Within Boltzmann equation in r2SCAN+rVV10, with Sr's mass set to 31, Li4 P2 Sr1 [R-3m, no. 166] (temperature: 300, mass of: Sr, mass: 31.0) (remark: relaxed again to a volume 8% larger than its try's) is found to have a relative coherence contribution to the lattice thermal conductivity at 300 K (BTE, r2SCAN, one element's mass changed) of 5.11 %, a four-phonon contribution to the total scattering rate of heat-carrying phonons at 300 K with one element's mass modified (BTE, r2SCAN) of 8.6 %, a Λ_50 at 300 K (phonon BTE, r2SCAN, mass of one element changed) of 14.9 nm, a BTE-calculated LTC along the a axis at 300 K using r2SCAN with one element assigned a different mass of 5.70 W/(m K), a phonon thermal conductivity along the b axis at T = 300 K from r²SCAN Boltzmann transport calculations with the mass of one atomic species modified of 5.70 W/(m K) and a c-axis lattice thermal conductivity at 300 K from the Boltzmann transport equation in r2SCAN with the atomic mass of one element altered of 4.27 W/(m K).